Computed values

Task: estimate the r²SCAN result for an O atom (bonded to 1 In and 2 Ga; 3.26 Å from the defect) at an O vacancy holding one H (charge +1; as H on metal; the missing O was bonded to 3 In and 1 Ga; nearest metals Ga at 1.8 Å, In at 2.3 Å, In at 2.4 Å, Ga at 3.2 Å and In at 3.3 Å) in amorphous In-Ga-O with In:Ga = 1:1 (remark: such values missed their lab check; a learned potential made the glass).
Answer: ¹⁷O quadrupolar coupling constant C_Q 4.65 MHz and ηQ 0.67

Task: estimate the r²SCAN result for Cr at the Si position (Cr_Si) in beta-trisilicon tetranitride (neutral, 2 unpaired electrons).
Answer: minimum chromium–nitrogen separation r_min 1.80 Å, radial force constant of the shortest Cr–N pair 18.3 eV/Å², Cr–N distance (2nd to 4th nearest N atoms) 1.84 Å and Cr–N stretching force constant for the 2nd to 4th nearest N atoms 14.7 eV/Å²

Task: estimate the PBE0-D3(BJ) on r2SCAN+rVV10 geometries result for the reaction Y-O + H2O → Y-OH + H-O of one molecule with one Y-O bond in Y2Si2O7 in non-crystalline form (at one 2.32 Å bond picked for a low transition state, with the attacked Y bonded to 8 O, and the leaving O to 1 Si and 2 Y at angles of 100° and 163° to the bond) (remark: a learned potential made the glass; the attacked bond doesn't fully break).
Answer: calculated E_LUMO − E_HOMO at Γ for the TS cell 6.87 eV and calculated Eg(Γ) of the product cell 6.76 eV

Q: What does PBE0-D3(BJ)//ωB97X-D3(BJ) give for dissociative electron attachment to gas-phase IrCl3Br yielding Cl⁻ and IrCl2Br (remark: not checked against measurements; a ground state's spin is unsure)?
A: The 0 K thermochemical threshold energy is -1.20 eV.

Q: What does r2SCAN+rVV10 give for GaN in the wurtzite structure ((0001) film at +1% biaxial strain, single domain) (remark: not checked against measurements)?
A: The stiffness tensor element c11 is 347 GPa, the stiffness tensor element c12 is 121 GPa, the stiffness tensor element c13 is 94 GPa, the stiffness tensor element c33 is 383 GPa and the stiffness tensor element c44 is 99 GPa.

Task: estimate the HSE06-D3//r2SCAN+rVV10 result for HF adsorbed on hydroxylated hexagonal La2O3(0001), with 10.0 OH per nm² (coverage 0.83 per nm², reacted: split into F (on La) and H (on O), 1 F-H bond opened) (remark: not checked against measurements; one of several forms of this termination; the surface is metastable, as it has a lower form; other products may be lower).
Answer: energy change on reactive adsorption of the gas-phase molecule (negative if exothermic) -1.67 eV

Q: What does HSE06 on r2SCAN+rVV10 geometries give for wurtzite-type GaN with lutetium substituted on 8.33% of the cation sites ((0001) film at -3% biaxial strain, one quasi-random Ga44Lu4N48 cell, uniform polarization reversal through the layered hexagonal structure)?
A: The calculated electronic band gap (at the transition state) is 2.6 eV.

Task: estimate the GGA-PBEsol result for TiO2:Hf (rutile, 5 Hf_Ti in 8 f.u.) (one quasi-random cell, stress-free, space group Imm2, the ideal rutile cell's axes a ≤ b) (remark: not checked against measurements; undoped rutile TiO2 comes out much too soft; includes local shifts around the defects).
Answer: average Ti polar off-centering along a 0.106 Å, average Ti polar off-centering along b 0.106 Å and mean Ti polar displacement ⟨uc⟩ 0.000 Å

Task: estimate the PBEsol on HSE06 geometries result for the C–vacancy complex (C_N–V_O) in sinoite (disilicon dinitride oxide) (charge +2, spin 1/2, about C1 symmetry, nucleus: Si with 1 O at 1.62 Å, 2 N at 1.71 to 1.75 Å and 1 C at 1.80 Å, 1.8 Å from the atom with the most spin).
Answer: spin density integrated over the atom's Voronoi cell 0.017 electrons

Q: What does transition-state theory on optB88-vdW//r2SCAN+rVV10 give for the reaction [C4H9S]* + HfCp2Cl2 → Cl* + [C4H9S]Hf(C5H5)2Cl (HfCp2Cl2 = dichlorobis(cyclopentadienyl)hafnium) at a full inhibitor layer of butanethiol (bound by BuSH + OH* → C4H9S* + H2O; 3.3 per nm²) on a-HfO2 slab with 6.7 surface OH per nm² (1.19 nm² cell, gas at 10 Pa) (remark: not checked against measurements; an unconfirmed saddle; one patch of a glass that a learned potential made; with estimated vibrations)?
A: The activation energy of the reaction from the adsorbed state, from the local Arrhenius slope at 250 °C is 0.94 eV, the log k (base 10, k in s⁻¹) for the surface reaction from the adsorbed state at 250 °C is 2.4, the log10 kr (reverse reaction, kr in s⁻¹) at 250 °C is 9.3 and the log10 of the reaction probability at 250 °C is -6.7.

Task: estimate the r²SCAN result for the N–O complex (N_i–O_i) in c-elemental silicon (charge +1, Cs symmetry, local vibrational mode: the highest of 6).
Answer: harmonic vibrational frequency 1008 cm⁻¹, harmonic wavenumber for a supercell of 64 lattice sites with single-k-point sampling 1011 cm⁻¹, localised-mode wavenumber in the harmonic approximation for ¹⁵N rather than ¹⁴N on the defect's N site 980 cm⁻¹ and harmonic wavenumber after ¹⁶O → ¹⁸O isotopic substitution of the defect's oxygen 1005 cm⁻¹

Q: What does RPBE give for atomic Cl adsorbed on TiN(111), with a full layer of O in the places of the next N, and H on one O in three (coverage 1.08 per nm²) (remark: an idealized termination; a bond of the surface opens)?
A: The minimum Cl-Ti distance between adsorbate Cl and surface Ti is 2.26 Å.

Q: What does r2SCAN+rVV10 give for the coherent Fe/TiC(100) film-substrate system, with Fe strained to the bare substrate (3 monolayers)?
A: The Φ is 3.93 eV, the shortest interfacial bond length to substrate C is 1.91 Å, the QTAIM (Bader) charge per atom of the first layer is 0.16 e, the absolute value of the Hirshfeld-projected spin moment per atom, top layer is 3.17 Bohr magnetons and the surface-layer d-band centre with respect to the Fermi level is -1.44 eV.

Task: estimate the ωB97M-V/SMD//B3LYP-D4 result for the aqueous cleavage of the Sn-O bond of Sn(OH)3-OSi(OH)3 (a cluster model of a silicate of Sn) by HF (3 further explicit waters, etchant at 1 mol/L, a path on which the metal first binds the new group) (remark: this method missed its lab check; includes the metal's uptake of water; the metal may hold too few waters; forms with a further bridge, which can be much lower, were left out).
Answer: electronic complexation energy (reactant complex minus separated reactants) -119.3 kJ/mol, electronic energy of the first transition state (Sn–F bond formation with 2 hydrogen transfers) with respect to the isolated reactants -67.7 kJ/mol, ΔE_elec (separated reactants → INT, bond intact, new metal-bound group other than H2O) -117.5 kJ/mol, relative electronic energy of TS2 (Sn-O scission, separated reactants as zero) -96.5 kJ/mol and product complex (PC) electronic energy relative to infinitely separated reactants -125.7 kJ/mol

Task: estimate the harmonic transition-state theory on optB88-vdW//rev-vdW-DF2 result for Mo(CH3)Cl3(ads) → MoCl3(ads) + CH3(ads) on Mo(110) (remark: the same calculation in rev-vdW-DF2 missed its lab check on barriers; further bonds break past the saddle).
Answer: common logarithm of the rate constant of the back reaction in s⁻¹ per site, at 300 °C and unit coverages 13.1

Q: What does r²SCAN give for Cl substituting for Si at the coincidence interface of tetragonal MoSi2(110) with N-terminated TiN(111) (substituting for Si 0.8 Å from the interface plane, one solute atom per 0.71 nm², matched at 4:9 surface cells, rotated by 0.1°, TiN strained by 0.9% and 0.6%) (remark: not checked against measurements; an idealized interface, with no sites tried inside the TiN; the solute relaxes over 1 Å off that site)?
A: The ΔE_seg from a substitutional site in bulk MoSi2 (negative = attractive) is -1.89 eV.